First-principles data

Q: What does HSE03 give for rhombohedral AlInSc₂O₆ (R3)?
A: The computed electronic band gap is 4.97 eV.

Task: estimate the DFT-LDA result for hexagonal BP (P6̄m2) ((0001) in-plane biaxial strain of +2%, no out-of-plane cell relaxation).
Answer: computed electronic band gap 0.52 eV
Experimentally, unstrained BP (sphalerite) has a band gap of 2.1 eV (298 K, approximate).

Q: What does HSE06@PBE give for trigonal Ca₂BaF₆ (P3̄m1) (P3̄m1 ordering, 17% unlike pairs)?
A: The computed electronic band gap is 8.85 eV.

Task: estimate the vdW-DF-C09 result for rhombohedral In₂LaBO₆ (R32).
Answer: computed electronic band gap 0.44 eV

Q: What does DFT (r2SCAN) give for hexagonal TlNaO (P6₃mc) (biaxial ε∥ = +0.5%, (0001) plane)?
A: The computed electronic band gap is 1.36 eV.

Q: What does LAK give for LiCaAlP2 (Pmmm)?
A: The computed electronic band gap is 0.00 eV.

Q: What does DFT (PBE) give for cubic PdCo₂Ge (Fm3̄m) (same cell size and shape as Co₂NiGe)?
A: The computed electronic band gap is 0.00 eV.

Task: estimate the DFT (PBE) result for polar orthorhombic HfO₂ (Pca2₁) (+1.6% uniaxial strain parallel to [100]).
Answer: computed electronic band gap 4.54 eV
Measurements on unstrained HfO2 (monoclinic, P21/c) find a band gap of 5.8 eV.